First-principles data

## amorphous InGaZnO4 generated with a cooling rate of 270 K/ps, Ga atom (bonded to 4 O; 3.56 Å from the defect) at interstitial H (charge -1; as a hydroxyl; nearest metals Zn at 2.4 Å, Zn at 2.5 Å, In at 2.7 Å, In at 2.8 Å and Ga at 3.2 Å)
r²SCAN results
remark: such values missed their lab check; a learned potential made the glass; metals trap two of the electrons, and in HSE06 such forms are almost never as stable as charge +1
gallium-71 quadrupolar coupling C_Q: -19.5 MHz
η (EFG): 0.53

## AlN(0001) surface terminated by NH2 on three quarters of the top Al and by NH3 on the remaining quarter, reaction N-H* + Hf(MeCp)2Me(OMe) → N-Hf(MeCp)2(OMe)* + CH4 (Hf(MeCp)2Me(OMe) = methoxo(methyl)bis(methylcyclopentadienyl)hafnium), 1.00 nm² cell, gas at 10 Pa
transition-state theory on optB88-vdW//r²SCAN+rVV10 results
remark: r2SCAN+rVV10 missed its lab check on sticking probabilities; an approximate top, which may be no true saddle; the polar slab has an unscreened field; the saddle may be that of another motion
base-10 logarithm of the per-site net rate in s⁻¹ at 150 °C, assuming no competing reactions: -15.9
base-10 logarithm of the per-site net rate in s⁻¹ at 250 °C, assuming no competing reactions: -13.5
base-10 logarithm of the per-site net rate in s⁻¹ at 350 °C, assuming no competing reactions: -11.7
base-10 logarithm of the per-site net rate in s⁻¹ at 450 °C, assuming no competing reactions: -10.5

## reaction of the H2PO4⁻ anion with Ti(OH)3–OTi(OH)3 (model compound for TiO2) that cleaves the Ti–O linkage in water, 3 further explicit waters, etchant at 1 mol/L, an alternative to the lowest path found, a path on which the metal first binds the new group
PBE0-D3(BJ)/SMD//B3LYP-D4 results
remark: this method missed its lab check; the metal has fewer neighbors than in many solids, so may react far more easily than its film; the metal may hold too few waters; ωB97M-V's barriers on metals are below measured ones; forms with a further bridge, which can be much lower, were left out
Gibbs free energy of activation ΔG‡ at 25 °C for the greatest climb from the reactants or any previously reached minimum: 53.9 kJ/mol

## Cr–Ni pair (neutral atoms, isolated), lowest electronic state found, the interaction energy over the bare nuclei's repulsion
scalar-relativistic r²SCAN results
remark: not checked against measurements
screening function at an interatomic distance of 2 Å: -0.000200

## non-crystalline In–Ga–Zn oxide with [In]:[Ga]:[Zn] = 3:1:1, O atom (bonded to 1 In, 1 Ga and 2 Zn; to 2 In, 1 Ga and 1 Zn without the defect; 2.19 Å from the defect) at an O vacancy (charge 0; the missing O was bonded to 2 In and 1 Zn; nearest metals In at 1.7 Å, Zn at 1.8 Å, In at 1.9 Å, In at 3.3 Å and Zn at 3.3 Å)
HSE06 on r²SCAN geometries results
remark: such values missed their lab check; a learned potential made the glass; it may ionize in a larger cell; includes a lasting rearrangement of the glass
NQCC C_Q for ¹⁷O: 2.13 MHz

## the gas-phase dissociation SnCl3(NCO) → SnCl3 + NCO
PBE0-D3(BJ)//ωB97X-D3(BJ) results
remark: not checked against measurements
0 K bond dissociation energy: 3.40 eV

## Cu(100), with half a layer of Cl in fourfold hollows (c(2×2)), reaction Cl* + BuSH → SBu* + HCl (BuSH = butanethiol), 1.01 nm² cell, gas at 10 Pa
transition-state theory on rev-vdW-DF2//r²SCAN+rVV10 results
remark: this method missed its lab check on sticking probabilities
base-10 logarithm of the per-site net rate in s⁻¹ at 150 °C, assuming no competing reactions: -10.7
base-10 logarithm of the per-site net rate in s⁻¹ at 250 °C, assuming no competing reactions: -8.9
base-10 logarithm of the per-site net rate in s⁻¹ at 350 °C, assuming no competing reactions: -7.7
base-10 logarithm of the per-site net rate in s⁻¹ at 450 °C, assuming no competing reactions: -6.7

## saddle point for the gas-phase SiHCl3 + HI → SiCl3I + H2 protonolysis reaction, singlet path
ωB97X-D3(BJ) results
d(H–H) of the forming bond: 0.93 Å
forming H···H Mayer bond order: 0.41